- amorphous InGaZnO4 (a-InGaZnO4), O atom (bonded to 2 In and 1 Zn; 3.27 Å from the defect) at an O vacancy holding one H (charge -1; as H on metal; the missing O was bonded to 2 Ga and 2 Zn; nearest metals Zn at 2.0 Å, Ga at 2.0 Å, Zn at 2.0 Å, Ga at 2.4 Å and Zn at 3.3 Å): r2SCAN meta-GGA (remark: not checked against measurements; a learned potential made the glass; metals trap two of the electrons, and in HSE06 such forms are almost never as stable as charge +1; without the cell's charged background, about 0.2 eV higher per unit of positive charge; with the core hole its sign may differ) O 1s binding energy shift in the initial-state approximation, relative to the O mean in the pristine film -0.83 eV, initial-state contribution to the O 1s binding energy shift, referenced to the same atom with no defect present -0.05 eV
- a-GaZnO (Ga:Zn = 1:5), Ga atom (bonded to 4 O at 1.81 to 1.90 Å), quenched structure 2, no defects: LAK on r2SCAN geometries (remark: such values missed their lab check; a learned potential made the glass) C_Q(⁷¹Ga) -16.9 MHz
- diamond cubic Si in Fd-3m, interstitial B, charge -1, atom: Si with 4 Si at 2.30 to 2.33 Å, bonded to the defect's own Si: r2SCAN ΔSCF (remark: such values missed their lab check; one k-point can split like atoms by about 0.3 eV; the frozen core may make Si's shifts 10 to 20% too large) change in silicon 2p binding energy from its perfect-crystal value -0.78 eV, initial-state Si 2p binding-energy shift with respect to the pristine crystal -0.62 eV, final-state relaxation contribution to the Si 2p BE shift from the perfect-lattice value -0.16 eV
- amorphous SiO2 surface bearing 4.1 OH groups per nm², reaction [C4H10O2Si]H* + RuO4 → [C4H10O2Si]ORuO2(OH)* at a full inhibitor layer of butyltrihydroxysilane (bound by Si(nBu)(OH)3 + H* → SiC4H11O2* + H2O; 2.8 per nm²), 1.45 nm² supercell: optB88-vdW//r2SCAN+rVV10 (remark: not checked against measurements; one patch of a glass that a learned potential made; the slab has a lower form) transition-state energy relative to the separated reactants 0.64 eV, transition-state energy relative to the adsorbed state 1.15 eV, energy change of reaction from isolated reactants to adsorbed products -0.73 eV